{"formula": "unsupported 5-cation-layer HfO2 (111) slab cleaved from the centrosymmetric orthorhombic Pbcn phase", "case": "4.9 × 5.7 × 5.2 Å cell setting, -3% equibiaxial strain, adsorbate-free", "xc": "r²SCAN+rVV10", "remark": "not checked against measurements; the film left that phase as it relaxed, and what it became depends on the search", "(E_slab − N·E_bulk)/(2A), with E_bulk at the same strain as the slab [J m-2]": 1.370, "E − E_bulk(monoclinic P21/c, unstrained) [meV per cation]": 571.7, "abs. face-to-face vacuum-level offset [eV]": 0.00}
{"formula": "slab model of the orthorhombic Pca21 ZrO2 (101) surface (free-standing, 8 cation layers)", "case": "bulk P ∥ c, clean slab", "xc": "PBEsol on r²SCAN+rVV10 geometries", "remark": "not checked against measurements; includes the effect of the field from its faces' net charge; it may have no barrier to the lower form; only metastable", "surface excess energy per unit area relative to the parent crystal, averaged over both sides [J m-2]": 1.784, "energy with respect to the bulk monoclinic (P21/c) phase [meV per cation]": 568.3}
{"formula": "slab model of the orthorhombic Pca21 Hf0.5Zr0.5O2 (001) surface (free-standing, 6 cation layers)", "case": "[001] polar axis, Hf and Zr on alternating atomic planes, pristine surfaces identified by the unrelaxed slab's polarization", "xc": "LDA on r²SCAN+rVV10 geometries", "remark": "not checked against measurements; the film left that phase as it relaxed, and what it became depends on the search", "surface excess energy per unit area relative to the parent crystal, averaged over both sides [J m-2]": 1.903, "energy with respect to the bulk monoclinic (P21/c) phase [meV per cation]": 567.4, "vacuum level difference between the polar faces (positive minus negative) [eV]": -0.05}
{"formula": "(0001)-cut slab of B4 (wurtzite, P63mc) ZnO with 2 cationic layers and vacuum on both sides", "case": "2×2 cell, with 1 × (O²⁻ added on the positive face and O²⁻ taken off on the negative face) per 36 Å² cell, faces named by its polarization as cut", "xc": "r²SCAN on r²SCAN+rVV10 geometries", "remark": "not checked against measurements; the film left that phase as it relaxed, and what it became depends on the search; the phase may yet survive in DFT", "surface excess energy per unit area relative to the parent crystal, averaged over both sides [J m-2]": 0.785, "energy above the bulk wurtzite phase (P63mc) [meV per cation]": 442.7, "vacuum level difference between the polar faces (positive minus negative) [eV]": 0.00}